{"formula": "Li2H6SeSO10", "sg": "P1, No. 1", "xc": "r2SCAN+D3(BJ)-ATM", "remark": "doubtful: this method may have relaxed the cell to another structure than the given one", "mean atomic volume [Å³ per atom]": 9.4}
{"formula": "Li4Pd2AgAl", "sg": "R-3m, No. 166", "xc": "MACE-MPA-0 (machine-learned potential)", "mean atomic volume [Å³ per atom]": 14.2}